DFT results

We ran r2SCAN+rVV10//rev-vdW-DF2 on the reaction RuO(EtCp)* → Ru(EtCp)* + O* on Ru(10-15) (remark: this method puts whole depositions too far uphill) and found that its ΔEr (each adsorbed species calculated separately) is -0.88 eV. We ran optB88-vdW//rev-vdW-DF2 on the dissociation of adsorbed CH₃C(CH₃)O into adsorbed CH₃C(CH₂)O and H on Mo(110) (remark: not checked against measurements) and found that its ΔEr (each adsorbed species calculated separately) is -0.57 eV. We ran rev-vdW-DF2 on the reaction AlH2(iPr-amd)* → AlH2* + iPr-amd* on Al/Ni-terminated NiAl(110) (iPr-amd: N,N'-diisopropylacetamidinate) (remark: this method puts whole depositions too far uphill) and found that its ΔEr (each adsorbed species calculated separately) is 0.84 eV. We ran HSE06-D3(BJ)//r2SCAN+rVV10 on the reaction O-H* + Ru(PhEt)(Et-chd) → O-Ru(PhEt)(Et-chd·H)* (Ru(PhEt)(Et-chd) = (1-ethyl-1,4-cyclohexadiene)(ethylbenzene)ruthenium) at a full inhibitor layer of (dimethylamino)trimethylsilane (bound by SiMe3(NMe2) + H* → SiC3H9* + C2H7N; 2.8 per nm²) on a-SiO₂ with a surface OH coverage of 4.1 per nm² (1.45 nm² of surface per supercell) (remark: not checked against measurements; a spectator ligand has slipped on or left its metal; one patch of a glass that a learned potential made; the slab has a lower form) and found that its final-state energy with products adsorbed, relative to reactants at infinite separation is 2.28 eV. We ran optB88-vdW//rev-vdW-DF2 on Ti(C₂H₄)F₃* → TiF₃* + C₂H₄* on the Al-terminated γ-TiAl (110) surface (remark: this method puts whole depositions too far uphill) and found that its ΔEr (each adsorbed species calculated separately) is 0.79 eV. We ran r2SCAN+rVV10 on the reaction 2 Bi (top layer) → Bi2(g) + a dimer vacancy (desorption of a group V dimer) at the two atoms of one dimer (bare Bi and bare Bi) on clean Si(001)-2x1 with its in-plane lattice constant changed by +3.0% (slab model with a 2.51 nm² lateral cell) (remark: not checked against measurements; its electronic state is in doubt) and found that its E_rxn to fully separated products is 5.96 eV. We ran rev-vdW-DF2 on the elementary step SiO* → O* + Si* on the Ni-terminated (100) surface of δ-phase Ni₂Si in the b < a < c axis setting (remark: not checked against measurements; the surface itself rearranges) and found that its ΔEr (each adsorbed species calculated separately) is 0.23 eV. We ran rev-vdW-DF2 on r2SCAN+rVV10 geometries on the reaction Se-Se + HF → Se-F + H-Se of one molecule with one Se-Se bond in GeSe₂ in the amorphous state (at one 2.31 Å bond picked as typical, with the attacked Se bonded to 1 Se and 1 Ge, and the leaving Se to 1 Se and 1 Ge at an angle of 100° to the bond) (remark: the same calculation in r2SCAN+rVV10 missed its lab check on reaction energies; a learned potential made the glass; the attacked bond doesn't fully break) and found that its net reaction energy E_rxn (reference: molecule in vacuum and empty glass matrix, negative values favorable) is 1.41 eV. When the loss of one N(CH₃)₂ ligand from Al(N(CH₃)₂)3I* to form Al(N(CH₃)₂)2I* + N(CH₃)₂* on the aluminum/scandium-terminated Al₃Sc(111) facet is calculated with RPBE//rev-vdW-DF2 (remark: this method puts whole depositions too far uphill), the ΔEr (each adsorbed species calculated separately) is -0.37 eV. We ran rev-vdW-DF2 on splitting of chemisorbed Al(C₂H₅)Br into adsorbed Al(C₂H₅) and a bromine adatom on Al-terminated Al₃Ta(110) (remark: this method puts whole depositions too far uphill) and found that its ΔEr (each adsorbed species calculated separately) is 0.40 eV. When the reaction SiH3Me → SiH2Me* + H* (SiH3Me = methylsilane) on bare Si0.5Ge0.5(100), with buckled dimers (p(2×2)) (1.22 nm² cell) is calculated with optB88-vdW//r2SCAN+rVV10 (remark: not checked against measurements; one random arrangement of the alloy), the final-state energy with products adsorbed, relative to reactants at infinite separation is -1.67 eV. We ran r2SCAN+rVV10//rev-vdW-DF2 on Ir(CH₂CHCH₂)₂* dissociation into Ir(CH₂CHCH₂)* and CH₂CHCH₂* on Ir(211) (remark: this method puts whole depositions too far uphill) and found that its ΔEr (each adsorbed species calculated separately) is -0.77 eV. When the reaction O-H* + MoCl5 → O-MoCl4* + HCl at a full inhibitor layer of 3-hexyne (bound by hexyne + H* → C6H11*; 2.5 per nm²), less one molecule per cell, on amorphous HfO2 with 6.7 OH per nm² (1.19 nm² cell) is calculated with HSE06-D3(BJ)//r2SCAN+rVV10 (remark: not checked against measurements; one patch of a glass that a learned potential made), the ΔE, separated reactants → separated products is -1.65 eV. We ran r2SCAN+rVV10 on the reaction Si-N + H2 → Si-H + H-N of one molecule with one Si-N bond in hydrogenated amorphous silicon carbon nitride (SiCN:H) with 39 at.% H (model composition Si₃₆N₂₂C₂₈H₅₄) (a single 1.77 Å bond taken as typical, Si under attack has 1 Si–N and 3 Si–C bonds, leaving N bridges 3 Si with angles of 113° and 119° to the attacked bond) (remark: this method missed its lab check on reaction energies; the glass is a bond-switching model) and found that its net reaction energy E_rxn (reference: molecule in vacuum and empty glass matrix, negative values favorable) is 1.23 eV. When the reaction GaMe3 → C3H8Ga* + H* (by C-H scission, with the H going to the surface's N; GaMe3 = trimethylgallium) on pristine TiN(100) (1.16 nm² of surface per supercell) is calculated with optB88-vdW//r2SCAN+rVV10 (remark: not checked against measurements), the final-state energy with products adsorbed, relative to reactants at infinite separation is -0.02 eV. We ran rev-vdW-DF2 on r2SCAN+rVV10 geometries on the reaction La-O + HF → La-F + H-O of one molecule with one La-O bond in LaAlO₃ in the amorphous state (mean value for 3 representative bonds) (remark: the same calculation in r2SCAN+rVV10 missed its lab check on reaction energies; a learned potential made the glass; the search is unsure in glasses with a metal; many such bonds gave no path) and found that its net reaction energy E_rxn (reference: molecule in vacuum and empty glass matrix, negative values favorable) is -0.79 eV.